Within GGA-PBE, trigonal TiHf2C3 (P-3m1, No. 164) is found to have a bulk modulus B of 240 GPa. Within GGA-PBE, rhombohedral Zn4CdS4Te (R3m, No. 160) is found to have a bulk modulus B of 58 GPa. Na3Au (Fm-3m) was studied in PET-OMat-S (machine-learned potential), where its bulk modulus B equals 19 GPa. rhombohedral AlZnScO4 (R3m, No. 160) was studied in GGA-PBEsol, where its bulk modulus B equals 168 GPa. Within PET-OMat-S (machine-learned potential), CoPt2Ni2 (Imm2) is found to have a bulk modulus B of 203 GPa. InGaAlAs3 (P3m1) was studied in MACE-MPA-0+D3(BJ) (machine-learned potential), where its bulk modulus B equals 68 GPa. Ti2AuCu (P4mm) was studied in GGA-PBEsol, where its bulk modulus B equals 155 GPa. Within EAM (force field), monoclinic Ni2Fe3 (C2/m, No. 12) is found to have a bulk modulus B of 146 GPa. When Fe0.60Ni0.40 (alloy, Fm-3m) is measured, the bulk modulus is 129 GPa (paramagnetic-state modulus). Within PET-MAD-S 1.6 (machine-learned potential), WRuO4 (Cmmm) is found to have a bulk modulus B of 234 GPa. Within PET-OMat-S (machine-learned potential), monoclinic GaAl5As2Sb4 (C2, No. 5) is found to have a bulk modulus B of 52 GPa. Within GGA-PBE, orthorhombic Mg6As2BiSb (Fmm2, No. 42) is found to have a bulk modulus B of 38 GPa. Within MACE-MPA-0 (machine-learned potential), Ni2Pt4Si3 (Amm2) is found to have a bulk modulus B of 173 GPa. Within MACE-MPA-0 (machine-learned potential), trigonal InAl5Ag6O12 (P-31m, No. 162) is found to have a bulk modulus B of 152 GPa. Within MACE-MPA-0+D3(BJ) (machine-learned potential), Ca2Si (Fm-3m) is found to have a bulk modulus B of 49 GPa. Within PET-OMat-S (machine-learned potential), orthorhombic Al6Ag3Nb4Si3 (Pmm2, No. 25) is found to have a bulk modulus B of 124 GPa. Within r²SCAN, hexagonal HfBe5 (P6/mmm, No. 191) is found to have a bulk modulus B of 134 GPa. monoclinic SnZrHf2O8 (Cm, No. 8) was studied in GGA-PBE, where its bulk modulus B equals 168 GPa. Within GGA-PBEsol, rhombohedral TaScC2 (R-3m, No. 166) is found to have a bulk modulus B of 246 GPa. monoclinic Al3GaSb3As (Pm, No. 6) was studied in r²SCAN, where its bulk modulus B equals 59 GPa. Sb2Se2S (Pnma) was studied in MACE-MPA-0+D3(BJ) (machine-learned potential), where its bulk modulus B equals 26 GPa. Within PET-MAD-S 1.6 (machine-learned potential), monoclinic In3PAsSb (Cm, No. 8) is found to have a bulk modulus B of 54 GPa. Within PET-OMAD-S (machine-learned potential), LiCuZr4Sb6 (I-42m) is found to have a bulk modulus B of 89 GPa. rhombohedral Ag3TeS3Cl (R3m, No. 160) was studied in PET-OMat-S+D3(BJ) (machine-learned potential), where its bulk modulus B equals 41 GPa. rhombohedral PtCo3Si4 (R3, No. 146) was studied in PET-OMat-S (machine-learned potential), where its bulk modulus B equals 206 GPa. orthorhombic VTiSi4 (Amm2, No. 38) was studied in MACE-MPA-0 (machine-learned potential), where its bulk modulus B equals 126 GPa. Within MACE-MPA-0 (machine-learned potential), monoclinic Al3InZn2O8 (Cm, No. 8) is found to have a bulk modulus B of 177 GPa. orthorhombic GaPd2Sb (Pmn2_1, No. 31) was studied in MACE-MPA-0 (machine-learned potential), where its bulk modulus B equals 89 GPa. Within PET-OMAD-S (machine-learned potential), trigonal WTiC (P3m1, No. 156) is found to have a bulk modulus B of 229 GPa. orthorhombic CoFe2Mn (Cmmm, No. 65) was studied in MEAM (force field), where its bulk modulus B equals 178 GPa. Within GGA-PBEsol, cubic Al12Nb (Im-3, No. 204) is found to have a bulk modulus B of 87 GPa. Within PET-OMAD-S (machine-learned potential), orthorhombic Ti4Si3Ge (Cmmm, No. 65) is found to have a bulk modulus B of 126 GPa. Within GFN1-xTB (tight binding), SnPbSi4Ge6 (C2) is found to have a bulk modulus B of 69 GPa.